First-principles data

Q: What does HSE06 give for C15 ZrV2 (Fd-3m, #227)?
A: The electronic DOS in a window of about ±0.4 eV centered on the Fermi energy is 1.525 states/eV per atom, the elastic tensor component C11 is 131.8 GPa, the elastic tensor component C12 is 161.9 GPa and the elastic tensor component C44 is -36.28 GPa.

Q: What does HSE06 give for chalcopyrite CuBSe2 (I-42d)?
A: The lattice parameter along the a axis is 5.322 Å, the unit cell dimension c is 9.578 Å, the mass density is 5.688 g/cm3, the average distance from each atom to its closest neighbor is 2.160 Å and the average nearest-neighbor distance around Se (CN = 2) is 2.078 Å.

Q: What does HSEsol give for Ti2Al3Pt3 (R-3m, #166) (1/1 superlattice)?
A: The electronic DOS in a window of about ±0.4 eV centered on the Fermi energy is 0.401 states/eV per atom.

Q: What does PBEsol give for ScRh2NiC (P4/mmm)?
A: The V/N is 12.6 Å³ per atom.

Task: estimate the PBEsol result for Cr4AlGa (P4/mmm) (1 + 1 superlattice) (remark: doubtful).
Answer: net magnetic moment μ 0.03 Bohr magnetons per atom

Task: estimate the PBEsol result for ordered Ba0.5Ca0.5Se0.25S0.25Te0.5 (P-1, #2) (2/2 superlattice) (remark: doubtful).
Answer: electron band mass 0.38 m₀

Q: What does HSE06 give for Pd6CuAuIn2 (C2, #5) (1/1 superlattice)?
A: The V/N is 15.9 Å³ per atom.

Task: estimate the r2SCAN result for TaNbB3 (Amm2, #38) (1/1 superlattice).
Answer: electronic DOS in a window of about ±0.4 eV centered on the Fermi energy 0.260 states/eV per atom

Task: estimate the HSE06 result for ordered Mg0.5Zn0.5S (P3m1, #156) (1/1 superlattice).
Answer: bulk modulus K 66 GPa

Task: estimate the HSE12 result for TiNiPt2Ga2 (Amm2, #38).
Answer: theoretical electronic band gap 0.00 eV

Q: What does MACE-MPA-0 (machine-learned potential) give for NbCo4Cu (F-43m, #216)?
A: The V/N is 12.1 Å³ per atom.

Q: What does v2-sregTM give for Gd2NiZn3 (Pmm2, #25)?
A: The net magnetic moment μ is 2.44 Bohr magnetons per atom.

Task: estimate the HSE06 result for MgGa2Se4 (magnesium gallium selenide) (P-42m, #111).
Answer: ΔHf -0.91 eV per atom

Task: estimate the PET-OMat-S (machine-learned potential) result for Mo3Mg (Pm-3n, #223).
Answer: ΔHf 0.33 eV per atom

Q: What does r2SCAN give for Zr3SiC (Cmcm, #63)?
A: The V/N is 17.3 Å³ per atom.

Task: estimate the r²SCAN+rVV10 result for a sheet of In2SeS (two layers, parallel, S over Se) (remark: doubtful).
Answer: electron affinity χ 4.31 eV